Relaxed structures from a DFT study of Cu substituting for Ni at the coincidence interface of NiAl(110) with Ta-terminated WC-type TaN(0001)

They can include metastable forms and reference structures, such as a clean host or a free molecule. Learned potentials proposed many of the starting structures, and made any amorphous part.

A slab (Al78CuN60Ni77Ta80), relaxed in r2SCAN with the first 66 atoms held:
296
Lattice="-8.5906 8.0993 0 -5.7271 -12.149 0 0 0 34.22" pbc="T T F"
N -5.776 -12.077 13.678
N -7.926 -10.06 13.691
N -5.057 -9.253 13.666
N -7.192 -7.238 13.715
N -4.347 -6.405 13.658
N -9.377 -5.212 13.719
N -6.496 -4.389 13.7
N -3.619 -3.574 13.664
N -11.529 -3.186 13.681
N -8.662 -2.391 13.712
N -5.774 -1.571 13.706
N -2.891 -0.736 13.701
N -10.801 -0.348 13.687
N -7.946 0.446 13.712
N -5.075 1.257 13.721
N -10.095 2.502 13.665
N -7.24 3.281 13.685
N -4.354 4.089 13.689
N -9.35 5.323 13.689
N -6.504 6.116 13.692
Ta -6.258 -10.439 15.127
Ta -10.57 -6.49 15.116
Ta -4.807 -4.744 15.087
Ta -12.706 -4.4 15.136
Ta -1.972 -3.976 15.134
Ta -4.045 -1.955 15.143
Ta -12.017 -1.556 15.139
Ta -1.183 -1.141 15.142
Ta -11.3 1.288 15.13
Ta -8.502 2.066 15.136
Ta -8.389 -8.433 15.154
Ta -5.473 -7.631 15.151
Ta -7.681 -5.612 15.211
Ta -9.924 -3.611 15.167
Ta -6.971 -2.798 15.161
Ta -9.159 -0.771 15.153
Ta -6.274 0.002 15.209
Ta -3.388 0.92 15.209
Ta -5.632 2.887 15.154
Ta -7.689 4.861 15.161
Ni -6.776 -7.657 17.292
Ni -6.16 -3.87 17.343
Ni -3.618 -3.742 17.341
Ni -8.66 -3.427 17.311
Ni -9.226 4.608 17.335
Al -5 -9.488 17.447
Ni -9.249 -7.402 17.401
Al -4.876 -5.99 17.439
Ni -12.14 -3.371 17.392
Ni -11.786 0.283 17.415
Ni -0.622 0.339 17.368
Ni -8.971 0.642 17.386
Ni -6.026 4.74 17.429
Al -7.783 -9.829 17.483
Al -10.506 -5.218 17.467
Al -10.401 -1.681 17.462
Al -2.237 -1.731 17.526
Al -7.613 -1.33 17.498
Al -10.517 2.52 17.458
Al -7.501 2.811 17.491
Al -7.726 6.531 17.461
Al -5.051 -1.598 17.575
Ni -3.52 0.257 17.595
Ni -6.215 0.777 17.558
Al -4.656 2.576 17.6
Al -7.745 -5.571 17.841
Cu -6.486 -4.414 4.583
Ta -6.257 -10.475 6.502
Ta -8.411 -8.454 6.509
Ta -5.545 -7.638 6.493
Ta -10.553 -6.429 6.511
Ta -7.717 -5.639 6.505
Ta -4.793 -4.812 6.499
Ta -12.697 -4.401 6.502
Ta -1.96 -3.994 6.504
Ta -9.831 -3.591 6.499
Ta -6.984 -2.747 6.505
Ta -4.115 -1.971 6.499
Ta -11.985 -1.568 6.501
Ta -1.251 -1.159 6.502
Ta -9.118 -0.752 6.508
Ta -6.26 0.059 6.514
Ta -3.397 0.861 6.508
Ta -11.265 1.27 6.501
Ta -8.402 2.08 6.507
Ta -5.543 2.888 6.509
Ta -7.689 4.912 6.502
N -5.78 -12.093 7.969
N -5.066 -9.258 7.965
N -7.217 -7.244 7.975
N -4.343 -6.431 7.969
N -9.371 -5.213 7.979
N -6.5 -4.399 7.96
N -3.624 -3.584 7.972
N -11.506 -3.187 7.968
N -8.653 -2.371 7.978
N -5.78 -1.556 7.98
N -2.92 -0.755 7.971
N -10.792 -0.352 7.972
N -7.929 0.461 7.98
N -5.065 1.27 7.981
N -2.203 2.077 7.975
N -10.074 2.485 7.972
N -7.212 3.294 7.976
N -4.352 4.101 7.98
N -9.358 5.322 7.971
N -6.499 6.128 7.974
Ta -6.261 -10.47 9.376
Ta -8.409 -8.448 9.386
Ta -5.546 -7.636 9.374
Ta -10.557 -6.425 9.385
Ta -7.693 -5.612 9.384
Ta -4.832 -4.8 9.371
Ta -12.704 -4.398 9.376
Ta -1.965 -3.99 9.375
Ta -9.841 -3.589 9.383
Ta -6.978 -2.779 9.383
Ta -4.114 -1.965 9.38
Ta -11.988 -1.563 9.375
Ta -1.249 -1.155 9.377
Ta -9.125 -0.754 9.385
Ta -6.261 0.057 9.392
Ta -3.398 0.868 9.387
Ta -11.273 1.272 9.374
Ta -8.409 2.081 9.382
Ta -5.546 2.89 9.387
Ta -7.693 4.917 9.379
N -5.781 -12.09 10.82
N -7.932 -10.068 10.83
N -5.067 -9.255 10.819
N -7.216 -7.228 10.833
N -4.352 -6.421 10.815
N -9.36 -5.211 10.835
N -6.505 -4.399 10.828
N -3.635 -3.581 10.819
N -11.509 -3.185 10.825
N -8.648 -2.377 10.834
N -5.784 -1.563 10.836
N -2.918 -0.748 10.831
N -10.793 -0.35 10.823
N -7.93 0.457 10.835
N -5.067 1.267 10.84
N -10.078 2.487 10.82
N -7.216 3.291 10.83
N -4.353 4.099 10.833
N -9.36 5.325 10.822
N -6.5 6.127 10.826
Ta -4.83 -4.795 12.248
Ta -6.259 -10.466 12.259
Ta -8.408 -8.447 12.274
Ta -5.544 -7.629 12.26
Ta -10.557 -6.429 12.268
Ta -7.693 -5.613 12.291
Ta -12.703 -4.4 12.261
Ta -1.963 -3.984 12.254
Ta -9.842 -3.594 12.276
Ta -6.981 -2.778 12.278
Ta -4.11 -1.957 12.27
Ta -11.988 -1.561 12.26
Ta -1.246 -1.15 12.267
Ta -9.127 -0.76 12.274
Ta -6.261 0.051 12.29
Ta -3.396 0.869 12.286
Ta -11.273 1.277 12.255
Ta -8.413 2.075 12.267
Ta -5.548 2.88 12.278
Ta -7.694 4.914 12.267
Ni -3.44 -5.67 19.433
Al -13.468 -3.56 19.446
Ni -11.997 -1.539 19.422
Ni -6.354 -9.679 19.488
Al -4.873 -7.682 19.484
Al -10.538 -7.564 19.538
Ni -11.949 -5.515 19.454
Al -4.86 -3.613 19.502
Al -2.031 -3.607 19.459
Al -10.515 -3.492 19.489
Ni -9.028 -1.498 19.508
Al -2.007 0.426 19.514
Al -10.504 0.482 19.46
Al -7.67 0.564 19.529
Ni -9.092 2.554 19.455
Al -7.677 4.612 19.459
Ni -9.189 6.548 19.458
Al -7.743 -7.632 19.56
Ni -6.21 -5.628 19.623
Al -7.64 -3.533 19.558
Ni -3.511 -1.57 19.585
Ni -6.282 -1.495 19.617
Al -4.858 0.508 19.598
Ni -3.38 2.487 19.6
Ni -6.212 2.582 19.57
Ni -9.187 -5.554 19.661
Al -4.841 -9.633 21.497
Ni -6.259 -7.595 21.549
Ni -12.017 -3.538 21.475
Ni -3.417 -3.532 21.52
Al -10.561 -1.536 21.501
Al -1.976 -1.539 21.535
Ni -11.981 0.471 21.479
Ni -9.137 0.497 21.532
Ni -0.548 0.491 21.518
Al -10.576 2.517 21.495
Al -7.716 2.534 21.532
Ni -9.148 4.543 21.462
Ni -6.278 4.534 21.522
Al -7.712 6.573 21.488
Al -7.69 -9.627 21.576
Ni -9.136 -7.58 21.59
Al -10.604 -5.566 21.585
Al -7.681 -5.579 21.606
Al -4.802 -5.592 21.581
Ni -9.127 -3.571 21.552
Ni -6.248 -3.57 21.585
Al -7.708 -1.531 21.587
Al -4.854 -1.525 21.607
Ni -6.283 0.515 21.6
Ni -3.401 0.487 21.59
Al -4.827 2.527 21.59
Al -13.428 -3.551 23.535
Al -10.591 -3.563 23.542
Al -1.962 -3.553 23.531
Ni -11.999 -1.53 23.549
Al -10.575 0.493 23.536
Ni -9.144 2.509 23.55
Al -7.726 4.54 23.53
Ni -6.245 -9.619 23.57
Al -7.686 -7.596 23.588
Al -4.816 -7.595 23.553
Ni -12.043 -5.592 23.559
Ni -9.131 -5.584 23.62
Ni -3.395 -5.567 23.595
Al -7.707 -3.559 23.588
Al -4.816 -3.55 23.59
Ni -9.162 -1.544 23.573
Ni -6.274 -1.533 23.609
Ni -3.38 -1.513 23.594
Al -7.723 0.484 23.577
Al -4.837 0.5 23.597
Al -1.956 0.509 23.573
Ni -6.295 2.513 23.576
Ni -3.402 2.538 23.595
Al -4.863 4.545 23.571
Ni -9.128 6.576 23.551
Ni -6.247 -5.567 23.672
Ni -6.253 -11.626 25.576
Al -7.698 -9.614 25.602
Al -4.826 -9.617 25.589
Ni -9.156 -7.59 25.566
Ni -6.245 -7.601 25.572
Al -10.616 -5.588 25.57
Ni -12.014 -3.553 25.562
Ni -9.17 -3.58 25.561
Ni -3.364 -3.551 25.567
Ni -6.264 -3.546 25.582
Al -10.579 -1.537 25.583
Al -7.722 -1.544 25.602
Al -4.821 -1.529 25.615
Al -1.95 -1.519 25.594
Ni -11.978 0.509 25.562
Ni -9.152 0.485 25.574
Ni -6.287 0.47 25.584
Ni -3.389 0.5 25.58
Al -10.537 2.523 25.572
Al -7.712 2.504 25.584
Al -4.854 2.514 25.596
Ni -9.128 4.543 25.557
Ni -6.307 4.532 25.562
Al -7.719 6.575 25.581
Al -7.67 -5.58 25.707
Al -4.845 -5.567 25.703
Ni -6.258 -9.547 27.519
Ni -12.036 -5.577 27.506
Ni -9.258 -5.588 27.485
Ni -3.282 -5.571 27.501
Ni -6.278 -1.61 27.521
Ni -11.982 -1.53 27.507
Ni -9.167 -1.534 27.506
Ni -3.351 -1.509 27.513
Ni -9.112 2.507 27.511
Ni -6.298 2.499 27.506
Ni -3.443 2.507 27.504
Ni -9.113 6.59 27.516
Al -7.757 -7.601 27.637
Al -4.784 -7.582 27.645
Al -7.762 -3.569 27.64
Al -4.771 -3.552 27.641
Al -10.595 -3.556 27.707
Al -13.438 -3.522 27.697
Al -1.937 -3.541 27.71
Al -10.552 0.489 27.714
Al -7.697 0.458 27.696
Al -4.851 0.466 27.685
Al -1.954 0.533 27.69
Al -7.71 4.54 27.697
Al -4.877 4.53 27.695

A slab (Al78CuN60Ni77Ta80), relaxed in r2SCAN with the first 66 atoms held:
296
Lattice="-8.5906 8.0993 0 -5.7271 -12.149 0 0 0 34.22" pbc="T T F"
N -5.776 -12.077 13.678
N -7.926 -10.06 13.691
N -5.057 -9.253 13.666
N -7.192 -7.238 13.715
N -4.347 -6.405 13.658
N -9.377 -5.212 13.719
N -6.496 -4.389 13.7
N -3.619 -3.574 13.664
N -11.529 -3.186 13.681
N -8.662 -2.391 13.712
N -5.774 -1.571 13.706
N -2.891 -0.736 13.701
N -10.801 -0.348 13.687
N -7.946 0.446 13.712
N -5.075 1.257 13.721
N -10.095 2.502 13.665
N -7.24 3.281 13.685
N -4.354 4.089 13.689
N -9.35 5.323 13.689
N -6.504 6.116 13.692
Ta -6.258 -10.439 15.127
Ta -10.57 -6.49 15.116
Ta -4.807 -4.744 15.087
Ta -12.706 -4.4 15.136
Ta -1.972 -3.976 15.134
Ta -4.045 -1.955 15.143
Ta -12.017 -1.556 15.139
Ta -1.183 -1.141 15.142
Ta -11.3 1.288 15.13
Ta -8.502 2.066 15.136
Ta -8.389 -8.433 15.154
Ta -5.473 -7.631 15.151
Ta -7.681 -5.612 15.211
Ta -9.924 -3.611 15.167
Ta -6.971 -2.798 15.161
Ta -9.159 -0.771 15.153
Ta -6.274 0.002 15.209
Ta -3.388 0.92 15.209
Ta -5.632 2.887 15.154
Ta -7.689 4.861 15.161
Ni -6.776 -7.657 17.292
Ni -6.16 -3.87 17.343
Ni -3.618 -3.742 17.341
Ni -8.66 -3.427 17.311
Ni -9.226 4.608 17.335
Al -5 -9.488 17.447
Ni -9.249 -7.402 17.401
Al -4.876 -5.99 17.439
Ni -12.14 -3.371 17.392
Ni -11.786 0.283 17.415
Ni -0.622 0.339 17.368
Ni -8.971 0.642 17.386
Ni -6.026 4.74 17.429
Al -7.783 -9.829 17.483
Al -10.506 -5.218 17.467
Al -10.401 -1.681 17.462
Al -2.237 -1.731 17.526
Al -7.613 -1.33 17.498
Al -10.517 2.52 17.458
Al -7.501 2.811 17.491
Al -7.726 6.531 17.461
Al -5.051 -1.598 17.575
Ni -3.52 0.257 17.595
Ni -6.215 0.777 17.558
Al -4.656 2.576 17.6
Al -7.745 -5.571 17.841
Ta -6.258 -10.475 6.502
Ta -8.406 -8.45 6.507
Ta -5.543 -7.64 6.501
Ta -10.552 -6.427 6.507
Ta -7.69 -5.615 6.508
Ta -4.827 -4.804 6.501
Ta -12.7 -4.401 6.502
Ta -1.962 -3.995 6.499
Ta -9.836 -3.592 6.507
Ta -6.974 -2.78 6.508
Ta -4.111 -1.969 6.505
Ta -11.984 -1.567 6.501
Ta -1.247 -1.16 6.503
Ta -9.119 -0.757 6.506
Ta -6.257 0.054 6.51
Ta -3.395 0.864 6.508
Ta -11.268 1.269 6.499
Ta -8.404 2.077 6.504
Ta -5.541 2.887 6.508
Ta -7.688 4.913 6.503
N -5.781 -12.094 7.97
N -7.931 -10.069 7.976
N -5.066 -9.259 7.97
N -7.215 -7.234 7.975
N -4.35 -6.424 7.968
N -12.223 -6.021 7.973
N -9.361 -5.211 7.978
N -6.5 -4.399 7.976
N -3.634 -3.588 7.97
N -11.507 -3.186 7.972
N -8.645 -2.376 7.977
N -5.783 -1.565 7.979
N -2.918 -0.753 7.975
N -10.791 -0.351 7.97
N -7.928 0.458 7.977
N -5.066 1.268 7.98
N -10.075 2.485 7.969
N -7.212 3.293 7.974
N -4.35 4.103 7.977
N -9.36 5.32 7.97
Ta -6.262 -10.47 9.376
Ta -8.41 -8.447 9.384
Ta -5.546 -7.635 9.376
Ta -10.557 -6.425 9.383
Ta -7.694 -5.612 9.387
Ta -4.831 -4.8 9.373
Ta -12.704 -4.398 9.376
Ta -1.965 -3.99 9.372
Ta -9.841 -3.589 9.384
Ta -6.978 -2.778 9.386
Ta -4.114 -1.965 9.38
Ta -11.988 -1.563 9.375
Ta -1.25 -1.156 9.377
Ta -9.125 -0.754 9.383
Ta -6.262 0.056 9.389
Ta -3.398 0.868 9.386
Ta -11.272 1.273 9.372
Ta -8.409 2.08 9.379
Ta -5.546 2.889 9.385
Ta -7.693 4.916 9.378
N -5.781 -12.09 10.82
N -7.933 -10.067 10.829
N -5.067 -9.255 10.819
N -7.216 -7.228 10.833
N -4.351 -6.42 10.815
N -9.36 -5.211 10.835
N -6.505 -4.399 10.831
N -3.634 -3.581 10.818
N -11.509 -3.185 10.825
N -8.648 -2.376 10.834
N -5.784 -1.563 10.835
N -2.918 -0.748 10.831
N -10.793 -0.349 10.822
N -7.93 0.457 10.833
N -5.067 1.267 10.839
N -10.078 2.487 10.818
N -7.216 3.291 10.829
N -4.353 4.099 10.831
N -9.36 5.325 10.822
N -6.499 6.127 10.825
Ta -4.83 -4.795 12.249
Ta -6.259 -10.466 12.259
Ta -8.408 -8.447 12.273
Ta -5.544 -7.629 12.261
Ta -10.557 -6.43 12.267
Ta -7.694 -5.613 12.292
Ta -12.704 -4.401 12.261
Ta -1.963 -3.984 12.252
Ta -9.842 -3.593 12.277
Ta -6.981 -2.778 12.279
Ta -4.11 -1.957 12.27
Ta -11.988 -1.561 12.26
Ta -1.246 -1.15 12.266
Ta -9.127 -0.759 12.274
Ta -6.261 0.051 12.289
Ta -3.397 0.869 12.286
Ta -11.273 1.277 12.254
Ta -8.413 2.075 12.266
Ta -5.548 2.88 12.277
Ta -7.694 4.914 12.266
Ni -3.435 -5.673 19.429
Al -13.468 -3.561 19.447
Ni -11.995 -1.54 19.422
Ni -6.353 -9.679 19.489
Al -4.871 -7.684 19.483
Al -10.543 -7.569 19.539
Ni -11.953 -5.515 19.454
Al -4.857 -3.615 19.501
Al -2.027 -3.608 19.461
Al -10.517 -3.494 19.488
Ni -9.029 -1.503 19.507
Al -2.007 0.424 19.515
Al -10.501 0.479 19.458
Al -7.671 0.56 19.53
Ni -9.09 2.55 19.455
Al -7.677 4.609 19.462
Ni -9.185 6.548 19.461
Al -7.746 -7.635 19.558
Ni -6.206 -5.632 19.615
Al -7.641 -3.537 19.556
Ni -3.509 -1.572 19.588
Ni -6.282 -1.5 19.618
Al -4.859 0.505 19.598
Ni -3.382 2.484 19.602
Ni -6.215 2.576 19.573
Ni -9.195 -5.558 19.654
Al -4.84 -9.637 21.496
Ni -6.259 -7.599 21.544
Ni -12.017 -3.542 21.475
Ni -3.411 -3.534 21.522
Al -10.56 -1.542 21.502
Al -1.972 -1.543 21.54
Ni -11.975 0.467 21.479
Ni -9.136 0.49 21.534
Ni -0.544 0.482 21.518
Al -10.567 2.514 21.491
Al -7.72 2.529 21.54
Ni -9.143 4.542 21.468
Ni -6.281 4.523 21.53
Al -7.708 6.567 21.496
Al -7.69 -9.634 21.575
Ni -9.142 -7.588 21.589
Al -10.612 -5.573 21.581
Al -7.688 -5.586 21.589
Al -4.795 -5.598 21.566
Ni -9.133 -3.578 21.55
Ni -6.247 -3.577 21.58
Al -7.709 -1.538 21.586
Al -4.854 -1.53 21.607
Ni -6.286 0.512 21.6
Ni -3.401 0.481 21.591
Al -4.829 2.52 21.595
Al -4.816 -7.605 23.547
Al -13.421 -3.562 23.538
Al -10.588 -3.57 23.548
Al -1.962 -3.555 23.541
Ni -12 -1.538 23.549
Al -10.576 0.484 23.543
Al -7.725 4.533 23.542
Ni -6.241 -9.632 23.563
Al -7.684 -7.607 23.581
Ni -12.027 -5.602 23.578
Ni -9.15 -5.595 23.596
Ni -6.247 -5.575 23.617
Ni -3.377 -5.572 23.568
Al -7.707 -3.566 23.581
Al -4.818 -3.554 23.584
Ni -9.159 -1.553 23.574
Ni -6.278 -1.537 23.604
Ni -3.385 -1.519 23.597
Al -7.728 0.479 23.58
Al -4.838 0.494 23.597
Al -1.954 0.499 23.572
Ni -9.155 2.502 23.566
Ni -6.3 2.5 23.587
Ni -3.396 2.526 23.598
Al -4.861 4.532 23.581
Ni -9.122 6.574 23.563
Ni -6.248 -11.651 25.573
Al -7.686 -9.628 25.598
Al -4.826 -9.633 25.587
Ni -9.136 -7.61 25.575
Ni -6.242 -7.599 25.574
Al -10.585 -5.6 25.605
Al -7.704 -5.59 25.612
Al -4.811 -5.578 25.606
Ni -12.005 -3.569 25.568
Ni -9.156 -3.581 25.567
Ni -6.266 -3.568 25.585
Ni -3.383 -3.552 25.576
Al -10.578 -1.547 25.583
Al -7.721 -1.548 25.602
Al -4.832 -1.534 25.612
Al -1.953 -1.531 25.597
Ni -11.99 0.49 25.569
Ni -9.16 0.481 25.579
Ni -6.291 0.476 25.582
Ni -3.388 0.49 25.581
Al -10.565 2.515 25.604
Al -7.721 2.502 25.598
Al -4.848 2.507 25.6
Ni -9.136 4.532 25.566
Ni -6.298 4.522 25.573
Al -7.71 6.557 25.594
Ni -6.253 -9.634 27.508
Ni -12.021 -5.598 27.517
Ni -9.139 -5.599 27.512
Ni -3.405 -5.583 27.525
Ni -11.981 -1.557 27.508
Ni -9.167 -1.531 27.508
Ni -6.282 -1.545 27.511
Ni -3.37 -1.518 27.512
Ni -9.13 2.505 27.521
Ni -6.286 2.503 27.509
Ni -3.421 2.495 27.503
Ni -9.124 6.564 27.519
Al -7.726 -7.656 27.678
Al -4.8 -7.651 27.689
Cu -6.257 -5.584 27.656
Al -13.424 -3.563 27.699
Al -10.572 -3.581 27.697
Al -1.963 -3.562 27.701
Al -7.744 -3.527 27.681
Al -4.799 -3.513 27.684
Al -10.575 0.49 27.703
Al -7.712 0.477 27.696
Al -4.845 0.478 27.687
Al -1.958 0.5 27.693
Al -7.711 4.529 27.701
Al -4.849 4.528 27.688

A slab (Al78CuN60Ni77Ta80), relaxed in r2SCAN with the first 66 atoms held:
296
Lattice="-8.5906 8.0993 0 -5.7271 -12.149 0 0 0 34.22" pbc="T T F"
N -5.776 -12.077 13.678
N -7.926 -10.06 13.691
N -5.057 -9.253 13.666
N -7.192 -7.238 13.715
N -4.347 -6.405 13.658
N -9.377 -5.212 13.719
N -6.496 -4.389 13.7
N -3.619 -3.574 13.664
N -11.529 -3.186 13.681
N -8.662 -2.391 13.712
N -5.774 -1.571 13.706
N -2.891 -0.736 13.701
N -10.801 -0.348 13.687
N -7.946 0.446 13.712
N -5.075 1.257 13.721
N -10.095 2.502 13.665
N -7.24 3.281 13.685
N -4.354 4.089 13.689
N -9.35 5.323 13.689
N -6.504 6.116 13.692
Ta -6.258 -10.439 15.127
Ta -10.57 -6.49 15.116
Ta -4.807 -4.744 15.087
Ta -12.706 -4.4 15.136
Ta -1.972 -3.976 15.134
Ta -4.045 -1.955 15.143
Ta -12.017 -1.556 15.139
Ta -1.183 -1.141 15.142
Ta -11.3 1.288 15.13
Ta -8.502 2.066 15.136
Ta -8.389 -8.433 15.154
Ta -5.473 -7.631 15.151
Ta -7.681 -5.612 15.211
Ta -9.924 -3.611 15.167
Ta -6.971 -2.798 15.161
Ta -9.159 -0.771 15.153
Ta -6.274 0.002 15.209
Ta -3.388 0.92 15.209
Ta -5.632 2.887 15.154
Ta -7.689 4.861 15.161
Ni -6.776 -7.657 17.292
Ni -6.16 -3.87 17.343
Ni -3.618 -3.742 17.341
Ni -8.66 -3.427 17.311
Ni -9.226 4.608 17.335
Al -5 -9.488 17.447
Ni -9.249 -7.402 17.401
Al -4.876 -5.99 17.439
Ni -12.14 -3.371 17.392
Ni -11.786 0.283 17.415
Ni -0.622 0.339 17.368
Ni -8.971 0.642 17.386
Ni -6.026 4.74 17.429
Al -7.783 -9.829 17.483
Al -10.506 -5.218 17.467
Al -10.401 -1.681 17.462
Al -2.237 -1.731 17.526
Al -7.613 -1.33 17.498
Al -10.517 2.52 17.458
Al -7.501 2.811 17.491
Al -7.726 6.531 17.461
Al -5.051 -1.598 17.575
Ni -3.52 0.257 17.595
Ni -6.215 0.777 17.558
Al -4.656 2.576 17.6
Al -7.745 -5.571 17.841
Ta -6.258 -10.475 6.503
Ta -8.406 -8.45 6.508
Ta -5.543 -7.64 6.502
Ta -10.552 -6.427 6.508
Ta -7.69 -5.615 6.509
Ta -4.827 -4.804 6.502
Ta -12.7 -4.401 6.503
Ta -1.962 -3.995 6.5
Ta -9.836 -3.592 6.508
Ta -6.974 -2.78 6.509
Ta -4.111 -1.969 6.506
Ta -11.984 -1.567 6.502
Ta -1.247 -1.16 6.503
Ta -9.12 -0.757 6.507
Ta -6.257 0.053 6.511
Ta -3.395 0.864 6.509
Ta -11.268 1.269 6.5
Ta -8.403 2.077 6.505
Ta -5.541 2.887 6.509
Ta -7.688 4.913 6.504
N -5.781 -12.094 7.971
N -7.931 -10.069 7.976
N -5.066 -9.259 7.97
N -7.215 -7.234 7.976
N -4.35 -6.424 7.968
N -12.223 -6.021 7.973
N -9.361 -5.211 7.978
N -6.5 -4.399 7.976
N -3.634 -3.587 7.97
N -11.507 -3.186 7.973
N -8.645 -2.376 7.978
N -5.783 -1.565 7.979
N -2.918 -0.753 7.975
N -10.791 -0.351 7.971
N -7.928 0.458 7.977
N -5.066 1.268 7.98
N -10.076 2.485 7.969
N -7.212 3.293 7.975
N -4.35 4.103 7.978
N -9.36 5.32 7.97
Ta -6.262 -10.47 9.376
Ta -8.41 -8.447 9.384
Ta -5.546 -7.635 9.376
Ta -10.557 -6.424 9.383
Ta -7.695 -5.612 9.387
Ta -4.831 -4.8 9.374
Ta -12.704 -4.398 9.377
Ta -1.965 -3.99 9.372
Ta -9.841 -3.589 9.384
Ta -6.978 -2.778 9.386
Ta -4.114 -1.965 9.381
Ta -11.988 -1.563 9.375
Ta -1.249 -1.156 9.378
Ta -9.125 -0.754 9.383
Ta -6.262 0.056 9.389
Ta -3.398 0.868 9.387
Ta -11.272 1.273 9.372
Ta -8.409 2.08 9.379
Ta -5.546 2.889 9.386
Ta -7.693 4.916 9.378
N -5.781 -12.09 10.821
N -7.933 -10.067 10.83
N -5.067 -9.255 10.82
N -7.217 -7.228 10.834
N -4.351 -6.42 10.815
N -9.36 -5.211 10.836
N -6.505 -4.399 10.831
N -3.634 -3.581 10.818
N -11.509 -3.185 10.825
N -8.648 -2.376 10.834
N -5.784 -1.563 10.836
N -2.918 -0.748 10.831
N -10.793 -0.349 10.823
N -7.93 0.457 10.834
N -5.067 1.267 10.839
N -10.078 2.487 10.818
N -7.216 3.291 10.829
N -4.353 4.099 10.832
N -9.36 5.325 10.822
N -6.499 6.127 10.825
Ta -4.83 -4.795 12.249
Ta -6.259 -10.466 12.259
Ta -8.408 -8.447 12.274
Ta -5.544 -7.629 12.261
Ta -10.557 -6.43 12.267
Ta -7.694 -5.613 12.292
Ta -12.704 -4.401 12.261
Ta -1.963 -3.984 12.253
Ta -9.843 -3.593 12.277
Ta -6.981 -2.778 12.279
Ta -4.11 -1.957 12.27
Ta -11.988 -1.561 12.26
Ta -1.246 -1.15 12.267
Ta -9.127 -0.759 12.274
Ta -6.261 0.051 12.289
Ta -3.397 0.869 12.286
Ta -11.273 1.277 12.254
Ta -8.413 2.075 12.266
Ta -5.548 2.88 12.277
Ta -7.694 4.914 12.266
Ni -3.435 -5.673 19.428
Al -13.468 -3.56 19.448
Ni -11.996 -1.539 19.423
Ni -6.354 -9.678 19.49
Al -4.873 -7.684 19.479
Al -10.543 -7.567 19.539
Ni -11.954 -5.514 19.455
Al -4.857 -3.614 19.5
Al -2.027 -3.608 19.46
Al -10.52 -3.492 19.488
Ni -9.029 -1.501 19.51
Al -2.007 0.424 19.515
Al -10.5 0.479 19.459
Al -7.671 0.56 19.531
Ni -9.089 2.55 19.457
Al -7.676 4.61 19.463
Ni -9.185 6.545 19.463
Al -7.748 -7.635 19.557
Ni -6.206 -5.631 19.614
Al -7.642 -3.536 19.556
Ni -3.508 -1.572 19.588
Ni -6.282 -1.501 19.619
Al -4.858 0.505 19.596
Ni -3.383 2.484 19.603
Ni -6.215 2.578 19.572
Ni -9.197 -5.553 19.655
Al -4.841 -9.637 21.498
Ni -6.26 -7.598 21.541
Ni -12.019 -3.541 21.478
Ni -3.409 -3.533 21.52
Al -10.561 -1.542 21.504
Al -1.974 -1.54 21.541
Ni -11.98 0.466 21.47
Ni -9.134 0.49 21.54
Ni -0.546 0.484 21.518
Al -10.567 2.515 21.491
Al -7.719 2.531 21.542
Ni -9.144 4.545 21.468
Ni -6.282 4.525 21.531
Al -7.709 6.569 21.5
Al -7.69 -9.632 21.576
Ni -9.143 -7.587 21.588
Al -10.614 -5.573 21.584
Al -7.69 -5.585 21.585
Al -4.792 -5.597 21.561
Ni -9.136 -3.579 21.55
Ni -6.247 -3.577 21.576
Al -7.709 -1.538 21.588
Al -4.855 -1.529 21.608
Ni -6.279 0.514 21.593
Ni -3.403 0.483 21.591
Al -4.83 2.523 21.595
Al -4.815 -7.604 23.547
Al -13.427 -3.56 23.54
Al -1.966 -3.552 23.542
Al -10.588 0.485 23.528
Al -7.724 4.537 23.545
Ni -6.241 -9.622 23.569
Al -7.686 -7.604 23.577
Ni -12.031 -5.599 23.583
Ni -9.145 -5.59 23.6
Ni -6.245 -5.575 23.598
Ni -3.379 -5.573 23.571
Al -10.59 -3.57 23.551
Al -7.706 -3.566 23.579
Al -4.817 -3.553 23.578
Ni -9.16 -1.554 23.578
Ni -11.998 -1.538 23.556
Ni -6.279 -1.542 23.611
Ni -3.387 -1.515 23.599
Al -7.712 0.481 23.569
Al -4.839 0.496 23.598
Al -1.956 0.503 23.572
Ni -9.154 2.509 23.565
Ni -6.299 2.504 23.592
Ni -3.4 2.528 23.597
Al -4.859 4.536 23.582
Ni -9.127 6.574 23.569
Al -7.687 -9.626 25.599
Al -4.834 -9.633 25.593
Ni -9.13 -7.607 25.575
Ni -6.249 -7.602 25.569
Al -10.582 -5.592 25.602
Al -7.698 -5.584 25.607
Al -4.817 -5.583 25.602
Ni -12.022 -3.573 25.57
Ni -9.152 -3.572 25.571
Ni -6.253 -3.569 25.581
Ni -3.395 -3.54 25.578
Al -10.596 -1.573 25.597
Al -7.698 -1.569 25.611
Al -4.834 -1.528 25.615
Al -1.961 -1.531 25.606
Ni -11.993 0.484 25.573
Cu -9.159 0.479 25.627
Ni -6.28 0.487 25.589
Ni -3.388 0.494 25.582
Ni -0.535 0.494 25.577
Al -10.584 2.54 25.601
Al -7.705 2.532 25.606
Al -4.841 2.514 25.608
Ni -9.142 4.535 25.569
Ni -6.287 4.532 25.576
Al -7.714 6.555 25.602
Ni -6.263 -9.633 27.513
Ni -12.01 -5.594 27.517
Ni -9.142 -5.588 27.511
Ni -6.255 -5.584 27.511
Ni -3.401 -5.587 27.526
Ni -12.005 -1.541 27.517
Ni -9.147 -1.539 27.518
Ni -6.272 -1.539 27.522
Ni -3.397 -1.531 27.521
Ni -9.146 2.5 27.527
Ni -6.28 2.508 27.517
Ni -3.395 2.516 27.511
Ni -9.133 6.562 27.527
Al -7.696 -7.607 27.689
Al -4.837 -7.611 27.698
Al -13.429 -3.563 27.701
Al -10.577 -3.57 27.694
Al -7.705 -3.567 27.689
Al -4.831 -3.557 27.698
Al -1.973 -3.559 27.701
Al -4.834 0.491 27.696
Al -1.967 0.494 27.701
Al -7.71 4.532 27.698
Al -4.842 4.533 27.689
Al -10.594 0.481 27.765
Al -7.691 0.481 27.759
